{"formula": "amorphous In-Ga-Zn oxide (In:Ga:Zn = 1:4:1)", "case": "Ga atom (bonded to 4 O; 2.76 Å from the defect) at interstitial H (charge -1; as H on metal; nearest metals Ga at 1.8 Å, In at 1.9 Å, Ga at 2.8 Å, Ga at 3.0 Å and Zn at 3.2 Å)", "xc": "r²SCAN", "remark": "not checked against measurements; a learned potential made the glass; usually not the lowest form at this charge; without the cell's charged background, about 0.2 eV higher per unit of positive charge; with the core hole its sign may differ", "initial-state Ga 1s binding-energy shift (relative to its element's mean in the defect-free film) [eV]": 0.28, "initial-state Ga 1s binding-energy shift (relative to the same atom without the defect) [eV]": -0.33}
{"formula": "amorphous In-Ga-Zn-O (In:Ga:Zn = 2:3:1)", "case": "Ga atom (bonded to 4 O; to 5 O without the defect; 2.49 Å from the defect) at an O vacancy holding two H (charge 0; as two H on metals; the missing O was bonded to 2 In and 2 Ga; nearest metals Ga at 2.2 Å, In at 2.3 Å, In at 2.4 Å, Ga at 2.5 Å and In at 3.4 Å)", "xc": "r²SCAN", "remark": "not checked against measurements; a learned potential made the glass; with the core hole its sign may differ", "initial-state Ga 1s binding-energy shift (relative to its element's mean in the defect-free film) [eV]": 0.10, "initial-state Ga 1s binding-energy shift (relative to the same atom without the defect) [eV]": -0.30}